According to r2SCAN+rVV10, Cu<sub>2</sub>HgSiTe<sub>4</sub> in Pnma, #62 has a magnetic moment of 0.00 μ_B/atom. According to DFT (r2SCAN), Bi<sub>2</sub>Rh<sub>5</sub>Ta in I4/mmm, #139 has a magnetic moment of 0.00 μ_B/atom. According to DFT (r2SCAN), BiIO<sub>2</sub>Sr in Cmcm, #63 has a magnetic moment of 0.00 μ_B/atom. At the DFT (r2SCAN) level, Ba<sub>3</sub>HfO<sub>6</sub> in P2/m, #10 shows a magnetic moment of 0.00 μ_B/atom. At the DFT (r2SCAN) level, Na2Sr10Zn12O22(O2) in P1 shows a magnetic moment of 0.00 μ_B/atom. According to r2SCAN+rVV10, LiMgScTe<sub>3</sub> in P-31m, #162 has a magnetic moment of 0.00 μ_B/atom. At the DFT (r2SCAN) level, zirconium(IV) oxide (ZrO<sub>2</sub>) in Pbca, #61 shows a magnetic moment of 0.00 μ_B/atom. At the r2SCAN+rVV10 level, BrFeN<sub>70</sub>W<sub>4</sub> in P1, #1 shows a magnetic moment of 0.00 μ_B/atom. At the r2SCANh level, lithium metagermanate (Li<sub>2</sub>GeO<sub>3</sub>) in C2/m, #12 shows a magnetic moment of 0.00 μ_B/atom. At the hybrid DFT (HSE06) level, Zr2N2Te in I4/mmm shows a magnetic moment of 0.00 μ_B/atom. At the r2SCAN+rVV10 level, O<sub>7</sub>Sr<sub>8</sub> in Fm-3m, #225 shows a magnetic moment of 0.00 μ_B/atom. According to r2SCAN+rVV10, YMgSi2Te6 in R3 has a magnetic moment of 0.00 μ_B/atom. According to r2SCAN+rVV10, LaAlN2 in I-42d has a magnetic moment of 0.00 μ_B/atom. At the DFT (r2SCAN) level, Ca<sub>4</sub>O<sub>20</sub>Tc<sub>5</sub> in C2/c, #15 (remark: the magnetic order is undecided) shows a magnetic moment of 0.10 μ_B/atom. At the r2SCAN+rVV10 level, Cd<sub>30</sub>Se<sub>32</sub>Ti in P-43m, #215 shows a magnetic moment of 0.00 μ_B/atom. At the HSE06+D3 level, magnesium telluride (MgTe) in Cmcm, #63 shows a magnetic moment of 0.00 μ_B/atom. According to HSE06+D3, Bi<sub>4</sub>GaIn<sub>6</sub>S<sub>18</sub>Tl in Pm, #6 has a magnetic moment of 0.00 μ_B/atom. According to DFT (r2SCAN), N<sub>2</sub>Ti<sub>5</sub> in C2/c, #15 has a magnetic moment of 0.00 μ_B/atom. At the DFT (r2SCAN) level, Rb2TlSbO3 in P213 shows a magnetic moment of 0.00 μ_B/atom. At the r2SCANh level, Zr2N2Po in P42/nmc shows a magnetic moment of 0.00 μ_B/atom. According to DFT (r2SCAN), B<sub>4</sub>BiHgPbZr<sub>3</sub> in P3m1, #156 has a magnetic moment of 0.00 μ_B/atom. At the r2SCAN+rVV10 level, Li2ZrCl6 in P42/mnm shows a magnetic moment of 0.00 μ_B/atom. At the DFT (r2SCAN) level, CuIr<sub>24</sub>O<sub>52</sub> in C2/m, #12 shows a magnetic moment of 0.00 μ_B/atom. According to DFT (r2SCAN), Hf2Zr6C5O4 in C2/m has a magnetic moment of 0.00 μ_B/atom. At the vdW-DF-cx level, HfSeS in R3m shows a magnetic moment of 0.00 μ_B/atom. At the DFT (r2SCAN) level, Cd<sub>2</sub>Ni<sub>2</sub>Ti<sub>5</sub> in I4/mmm, #139 (remark: the magnetic order is undecided) shows a magnetic moment of 0.12 μ_B/atom. According to HSEsol, Cu3Zn2TaO6 in C2/m has a magnetic moment of 0.00 μ_B/atom. According to rev-vdW-DF2, PbS<sub>3</sub> in P-42<sub>1</sub>m, #113 has a magnetic moment of 0.00 μ_B/atom. At the DFT (r2SCAN) level, AlAsS<sub>4</sub>Zn<sub>4</sub> in Cmc2<sub>1</sub>, #36 shows a magnetic moment of 0.00 μ_B/atom. At the DFT (r2SCAN) level, Al<sub>4</sub>FeRu in F222, #22 shows a magnetic moment of 0.00 μ_B/atom. According to DFT-PBEsol, Mg<sub>21</sub>N<sub>30</sub>Ta<sub>10</sub> in Cm, #8 has a magnetic moment of 0.00 μ_B/atom. At the revTPSS level, Ga<sub>3</sub>Zr in Pm-3m, #221 shows a magnetic moment of 0.00 μ_B/atom.